Calculated properties

1. disordered RuO2 layer on Ru(0001), with 3.8 OH per nm² (a model of ruthenium's native oxide), reaction O-[C3H9Si]* + Hf(NMe2)4 → O-Hf(NMe2)3* + [C3H9Si]NMe2 (Hf(NMe2)4 = tetrakis(dimethylamido)hafnium) at a full inhibitor layer of (dimethylamino)trimethylsilane (bound by SiMe3(NMe2) + H* → SiC3H9* + C2H7N; 2.5 per nm²), less one molecule per cell,, 1.57 nm² cell: r2SCAN+rVV10 (remark: not checked against measurements; from a constrained structure, not a true saddle; one patch of a glass that a learned potential made; other bonds change too; the top may be a constrained point on the way into the layer) transition-state energy relative to the separated reactants 1.42 eV
2. ferroelectric orthorhombic HfO2, Ce substitutional on Hf (Ce(Hf)): r2SCAN with HSE06 band edges (remark: such peaks were too low in GaN; not checked against measurements) peak photon energy emitted if hole capture by the -1 charge state is radiative 2.79 eV
3. Lu2Ni2In (Cmmm), r²SCAN meta-GGA geometry, axes labelled b, a, c from longest to shortest: r2SCAN + SOC areal ballistic conductance for transport normal to the (111) plane 0.668 ×10¹⁵ S/m²
4. otherwise H-terminated 4H-SiC(0001), reaction C2H2(g) → C2H2* (addition to dangling bonds; one C atom bonds to the bare site) at a bare Si atom, neighbouring Si site occupied by H, cell area 0.98 nm²: RPBE//r2SCAN+rVV10 (remark: not checked against measurements) energy of adsorption before reaction, with negative values for bound states 0.08 eV, ΔE_rxn from the separated reactants to the product -0.59 eV
5. amorphous indium gallium zinc oxide with an atomic ratio of In:Ga:Zn = 4:2:3, In atom (bonded to 5 O; 3.60 Å from the defect) at interstitial H (charge +1; as a hydroxyl; nearest metals Zn at 2.4 Å, Zn at 2.5 Å, Zn at 2.6 Å, In at 2.8 Å and In at 3.6 Å): HSE06 on r2SCAN geometries (remark: such values missed their lab check, which had only other elements; a learned potential made the glass; includes a lasting rearrangement of the glass) C_Q(¹¹⁵In) -302 MHz
6. bare (110)-oriented molybdenum surface, C atom (in C8H13Pt; bonded to 3 C, and to Mo of the surface) of the adsorbed product of the step Pt(MeCp)Me3 → Pt(MeCp)Me2* + Me*, 0.89 nm⁻² coverage: RPBE ΔSCF on r2SCAN+rVV10 geometries (remark: not checked against measurements; the product may have lower forms) core-level C 1s binding-energy shift (relative to C bonded to 3 C and Pt in gaseous Pt(MeCp)Me3, after adding the adsorbate-free surface's work function) -1.96 eV
7. amorphous indium gallium zinc oxide with an atomic ratio of In:Ga:Zn = 5:1:6, Zn atom (bonded to 5 O; to 4 O without the defect; 3.92 Å from the defect) at interstitial H (charge -1; as a hydroxyl; nearest metals Zn at 2.4 Å, Zn at 2.5 Å, In at 2.6 Å, In at 2.6 Å and In at 3.1 Å): DFT-r2SCAN (remark: such values missed their lab check; a learned potential made the glass; it may ionize in a larger cell; metals trap two of the electrons, and in HSE06 such forms are almost never as stable as charge +1; includes a lasting rearrangement of the glass) C_Q(⁶⁷Zn) 18.1 MHz, electric field gradient asymmetry parameter 0.35
8. the reaction Si(CH3)(N(C(CH3)(NCH3))(CH3))* → Me-amd* + SiCH3* on Ir(111), Me-amd: N,N'-dimethylacetamidinate: rev-vdW-DF2 (remark: not checked against measurements) ΔE_rxn (species adsorbed separately) -0.38 eV
9. Si (Fd-3m), ordered Ge-for-Si substitution (1 per 16 Si sites), charge-neutral Si15Ge cell with F-43m symmetry, sheared on the (111) plane in the [11-2] direction, remaining stresses relaxed to zero: DFT-PBEsol shear component of the Cauchy stress at an imposed shear strain of 21% 6.21 GPa, shear component of the Cauchy stress at an imposed shear strain of 24.5% 6.47 GPa, shear component of the Cauchy stress at an imposed shear strain of 28% 6.56 GPa, shear component of the Cauchy stress at an imposed shear strain of 31.5% 6.45 GPa, shear component of the Cauchy stress at an imposed shear strain of 35% 6.28 GPa
10. amorphous-phase InGaZnO4, O atom (bonded to 1 In, 1 Ga and 1 Zn; 3.58 Å from the defect) at interstitial H (charge -1; as a hydroxyl; nearest metals Ga at 2.3 Å, In at 2.8 Å, In at 2.9 Å, In at 3.2 Å and In at 3.3 Å): DFT-r2SCAN (remark: such values missed their lab check; a learned potential made the glass; it may ionize in a larger cell; metals trap two of the electrons, and in HSE06 such forms are almost never as stable as charge +1) C_Q(¹⁷O) 5.00 MHz, electric field gradient asymmetry parameter 0.32
11. aqueous conversion of [Cu(CH2N5)2]⁻ (linear, singlet, ligand bound by 2 ring N) to [Cu(CH2N5)2(H2O)]⁻ (T-shaped, singlet, ligand bound by 2 ring N), balanced by liquid water; ligand, in any protonation state: 5-aminotetrazolate: ωB97M-V/SMD//B3LYP-D4 with 12 explicit outer waters and a learned potential's vibrations (remark: not checked against measurements; unsure by about 10 kJ/mol) standard Gibbs energy change (ΔG°, 25 °C) 7.0 kJ/mol
12. an isolated pair of neutral He and Ag atoms, lowest electronic state found, spin-unrestricted: scalar-relativistic r2SCAN number of spin-up minus spin-down electrons with the atoms 0.07 Å apart 1, number of spin-up minus spin-down electrons with the atoms 0.1 Å apart 1, number of spin-up minus spin-down electrons with the atoms 0.125 Å apart 1, number of spin-up minus spin-down electrons with the atoms 0.15 Å apart 1, number of spin-up minus spin-down electrons with the atoms 0.2 Å apart 1, number of spin-up minus spin-down electrons with the atoms 0.25 Å apart 1
13. surface reaction CHCHCO_ads → CCHCO_ads + H_ads on single-crystal Co(0001): r2SCAN+rVV10//rev-vdW-DF2 (remark: the same calculation in rev-vdW-DF2 missed its lab check) reaction barrier measured from the adsorbed reactant 0.78 eV
14. Ti(C2H5)Cl3* decomposition to TiCl3* + C2H5* on an Al-terminated γ-TiAl(110) slab: harmonic transition-state theory on r2SCAN+rVV10//rev-vdW-DF2 (remark: the same calculation in rev-vdW-DF2 missed its lab check on barriers; the energy of spin polarization is rev-vdW-DF2's; the slab's lower magnetic state isn't used) log10(k_rev/s⁻¹) at 300 °C, per site at unit coverages 10.5
15. polar orthorhombic (Pca21) ZrO2 with Ca on 3.12% of the cation sites and compensating vacancies on 1.56% of the O sites, (001) film at +2% biaxial strain, one quasi-random Zr31CaO63 cell, uniform polarization reversal with oxygen crossing the cation planes, through Pbcm: DFT (LDA) (remark: the same calculation in r2SCAN+rVV10 missed its lab check; real films switch at far lower fields) Ec,int from the path's maximum slope, forward direction 14.3 MV/cm, intrinsic coercive field for backward switching, from the steepest slope of the energy path 14.3 MV/cm
16. Si30C10O55H30 model of organosilicate glass (SiCOH) with a methyl-to-silicon ratio of 1:3, reaction Si-O + HF → Si-F + H-O of one molecule with one Si-O bond, in the pre-reaction complex at one 1.64 Å bond selected for its low-energy transition state, attacked Si coordinated to 3 O and 1 C, leaving O to 2 Si at 124° to that bond: r2SCAN+rVV10 (remark: the glass is a bond-switching model) net charge on the attacked Si by Bader partitioning 3.14 e, QTAIM charge of the leaving O atom -1.62 e, Bader effective charge of the F atom originating from the molecule -0.80 e, Bader charge of the transferred hydrogen 0.75 e